Cl adsorbed on clean Ru(10-10), coverage 4.4 nm⁻², removal of one surface atom as RuCl3(g), 0.92 nm² cell by r²SCAN+rVV10 (remark: not checked against measurements; an upper bound; its electronic state is in doubt; r2SCAN+rVV10's magnetism here may be an artefact) -> ΔE_removal at the most favorable site found, with any ligands drawn from the surface 9.30 eV
initially bare diamond(100), with symmetric dimers (2×1), after adsorbing 4.0 HCl per nm², removal of one surface atom as CCl2(g), 1.01 nm² cell by rev-vdW-DF2//r²SCAN+rVV10 (remark: not checked against measurements; an upper bound; r2SCAN+rVV10's magnetism here may be an artefact) -> ΔE_removal at the most favorable site found, with any ligands drawn from the surface 9.24 eV
hydroxylated MgO(111), with 13.1 bridging OH per nm², after adsorbing 2.2 HCl per nm², removal of one surface atom as MgCl2(g), 0.92 nm² cell by RPBE//r²SCAN+rVV10 (remark: not checked against measurements; an upper bound) -> ΔE_removal at the most favorable site found, with any ligands drawn from the surface 3.56 eV
restructured bare (001) surface of monoclinic ZrO2 following uptake of 8.4 HBr per nm², removal of one surface atom as H2O(g), 1.07 nm² cell by RPBE//r²SCAN+rVV10 (remark: not checked against measurements; a rebuilt layer, which a real surface needn't reach; an upper bound) -> ΔE_removal at the most favorable site found, with any ligands drawn from the surface 0.01 eV
H-passivated Ge(110), one H per top Ge, with 4.4 nm⁻² O added by adsorption, removal of one surface atom as GeO(g), 1.36 nm² cell by HSE06//r²SCAN+rVV10 (remark: not checked against measurements; an upper bound) -> ΔE_removal at the most favorable site found, with any ligands drawn from the surface 3.63 eV
hydroxylated α-Al2O3(1-102), with 4.1 terminal OH and 4.1 bridging OH per nm², after adsorbing 4.9 HCl per nm², removal of one surface atom as H2O(g), 1.22 nm² cell by rev-vdW-DF2//r²SCAN+rVV10 (remark: not checked against measurements; an upper bound; the starting surface has a lower form) -> ΔE_removal at the most favorable site found, with any ligands drawn from the surface 1.06 eV
α-quartz SiO2(0001) with 9.7 geminal silanols per nm², after replacing 9.7 OH per nm² by Cl, removal of one surface atom as SiCl4(g), 1.44 nm² cell by rev-vdW-DF2//r²SCAN+rVV10 (remark: not checked against measurements; a rebuilt layer, which a real surface needn't reach; an upper bound) -> ΔE_removal at the most favorable site found, with any ligands drawn from the surface 1.22 eV